crystal & system & theory & remark & result \\
\hline
an As vacancy with added O near the interface of Al2O3 on cation-terminated In0.5Ga0.5As(001) & 2.0 Å into the In0.5Ga0.5As from interface 1, the upper cation-terminated (001) face of In0.5Ga0.5As against Al2O3 & HISS & one site in one model; includes a wider rearrangement of the stack; not checked against measurements & defect passivation energy with a reservoir of O2 molecules and a mid-gap Fermi level in In0.5Ga0.5As (negative for an exothermic reaction) -3.14 eV; passivation reaction energy (negative if exothermic) from H2O, releasing H2 (Fermi level at mid-gap of In0.5Ga0.5As) -0.38 eV \\
a Si dangling bond (backed by two Si and one O) with added O near the interface of SiO2 on Si0.75Ge0.25(001) strained to Si & 0.8 Å into the Si0.75Ge0.25 from interface 2 & hybrid DFT (HSE06) & one site in one model; the site was built around H, so may be tight; a lower structure may be missing; the passivant also bonds to other atoms; not checked against measurements & defect passivation energy with a reservoir of O2 molecules and a mid-gap Fermi level in Si0.75Ge0.25 (negative for an exothermic reaction) -3.39 eV; passivation reaction energy (negative if exothermic) from H2O, releasing H2 (Fermi level at mid-gap of Si0.75Ge0.25) -0.78 eV \\